Calculated properties

Within r2SCAN, LuTa₃O₉ in P2₁/m is found to have a lattice thermal conductivity in its best direction at 300 K by the Boltzmann equation in r2SCAN of 7.73 W/(m K).

Cr3Si-type Nb₃Rh was studied in r2SCAN, where its bulk modulus equals 213 GPa.

Within r2SCAN+rVV10, BaCu₄As₂ in R-3m is found to have a density of 7.30 g/cm³, an energy above competing phases of 47 meV/atom, a cohesive energy of 3.96 eV/atom and a states at Fermi level of 0.24 per eV per atom.

NdHBr₂ in P6₃/mmc was studied in the free ion's multiplets, where its free f ion's effective moment at 300 K equals 3.7 μB.